First-principles data

| formula | system | method | remark | result |
|---|---|---|---|---|
| wurtzite AlN with Sc on 41.7% of the cation sites | (0001) film at -1% biaxial strain, one quasi-random Al28Sc20N48 cell, single domain | r2SCAN+rVV10 | not checked against measurements | piezoelectric tensor component e31 -0.78 C m⁻²; piezoelectric tensor component e15 -0.28 C m⁻²; e31,f -2.50 C m⁻² |
| beryllium-doped wurtzite ZnO (25% of cation sites) | (0001) film at -3% biaxial strain, one quasi-random Zn36Be12O48 cell, single domain | DFT (PBEsol) | not checked against measurements | piezoelectric tensor component e31 -1.02 C m⁻²; piezoelectric tensor component e15 -0.58 C m⁻²; e31,f -1.12 C m⁻² |
| polar Pca2₁ HfO2 containing Sc on 18.8% of cation sites together with compensating O-site vacancies on 4.69% of O sites | stress-free, one quasi-random Hf26Sc6O61 cell, single domain, axis 1 the long one and 3 along the polarization as counted from fluorite | DFT-LDA | not checked against measurements; the polar phase is strongly distorted; a more distorted form of the stress-free polar phase is lower | piezoelectric tensor component e31 5.62 C m⁻²; piezoelectric tensor component e32 0.42 C m⁻²; piezoelectric tensor component e15 0.27 C m⁻²; piezoelectric tensor component e24 1.16 C m⁻² |
| GaN (wurtzite), Ca content 25% and Ta content 12.5% of cation sites | stress-free, one quasi-random Ga30Ca12Ta6N48 cell, single domain | DFT (r2SCAN) | not checked against measurements | piezoelectric tensor component e31 -0.63 C m⁻²; piezoelectric tensor component e15 -0.36 C m⁻²; e31,f -0.67 C m⁻² |